r2SCAN gives the (010) face of PdSc (Cmcm) (film thickness 9.8 Å) a density of states within about 0.2 eV of the Fermi level of 0.686 states/eV per atom.
PBEsol gives the (100) surface of VHfTaC3 (I4mm) (9.4 Å film) a density of states within about 0.2 eV of the Fermi level of 0.395 states/eV per atom.
r2SCAN+rVV10 gives the (110) surface of Y5Ir4Ni (P4/mmm) (9.4 Å film) a density of states within about 0.2 eV of the Fermi level of 0.560 states/eV per atom.
PBEsol gives Fe2GaMn (Immm) a density of states within about 0.2 eV of the Fermi level of 1.001 states/eV per atom, a mean Fermi velocity of 2.002 10⁵ m/s, a spin polarisation near the Fermi level of 24.51 %, a shear modulus (Hill average) of 55.61 GPa, a Young's modulus (Hill average) of 149.3 GPa and a largest spin moment on one atom of 2.025 μB.
r2SCAN predicts that YScMn2CSi2 (Cm) has a density of states within about 0.2 eV of the Fermi level of 0.483 states/eV per atom, a spin polarisation near the Fermi level of -12.56 % and a largest spin moment on one atom of 1.845 μB.
OFR2 gives the (100) face of GaO4Rh (I41md) (film thickness 9.5 Å) a density of states within about 0.2 eV of the Fermi level of 0.856 states/eV per atom.
r2SCAN gives the (010) face of In3ScZr2 (Cmmm) (film thickness 13.3 Å) a density of states within about 0.2 eV of the Fermi level of 1.023 states/eV per atom.
HSE06 predicts that Au2LaNi (Cmcm) has a density of states within about 0.2 eV of the Fermi level of 0.393 states/eV per atom.
HSE06 predicts that the (11-20) surface of VMoC (P3m1) (7.4 Å film) has a density of states within about 0.2 eV of the Fermi level of 0.519 states/eV per atom.
LDA predicts that In2MgRh (Cmcm) has a density of states within about 0.2 eV of the Fermi level of 0.361 states/eV per atom.
HSE06 gives the (11-20) face of InSbSn (R3m) (film thickness 6.3 Å) a density of states within about 0.2 eV of the Fermi level of 0.123 states/eV per atom.
r2SCAN+SOC predicts that the (110) face of AuB2Zr2 (Cmmm) (film thickness 6.1 Å) has a density of states within about 0.2 eV of the Fermi level of 0.598 states/eV per atom.